Within PBEsol, Hf2SnO6 (P-3m1) is found to have a mean electron mass of 0.57 m_e.
Al$_2$BNP$_2$ (P3m1) was studied in MS2 (remark: doubtful: the gap is so narrow that the bands may be inverted), where its mean electron mass equals 0.34 m_e.
Within PBE, ordered Ba$_{0.5}$Ca$_{0.5}$TiO$_3$ (P4/mmm) (+3.6% shear strain between [110] and [001]) is found to have a mean electron mass of 0.60 m_e.
orthorhombic MgSiN2 (Pna21) (on the lattice of MnSiN2) was studied in PBEsol, where its mean electron mass equals 0.37 m_e.
Within r2SCAN, CdIn$_2$Mg$_2$O$_8$Si (Cm) (-1.6% biaxial strain in the (001) plane) is found to have a mean electron mass of 0.30 m_e.
Within PBE, ordered AlTa$_{0.5}$Nb$_{0.5}$N$_2$O (P1) (-1% biaxial strain in the (001) plane) is found to have a mean electron mass of 3.24 m_e.
Within PBEsol, barium aluminum tantalate (P4/mmm) (+1% biaxial strain in the (001) plane) (remark: doubtful) is found to have a mean electron mass of 0.41 m_e.
Within rVV10, Y2Ge2O5 (P-3m1) is found to have a mean electron mass of 0.41 m_e.
Within PBE+D3(BJ), ordered W$_{0.25}$Mo$_{0.75}$S$_2$ (P6$_3$/mmc) (remark: doubtful) is found to have a mean electron mass of 0.61 m_e.
Within SCAN, ordered Hf$_{0.75}$Ti$_{0.25}$O$_2$ (Cmmm) is found to have a mean electron mass of 1.48 m_e.
Within PBEsol, HgTe$_6$Zn$_5$ (Cm) (-3% biaxial strain in the (100) plane) is found to have a mean electron mass of 0.07 m_e.
Al$_2$O$_6$SrZr (R32) was studied in PBE, where its mean electron mass equals 1.69 m_e.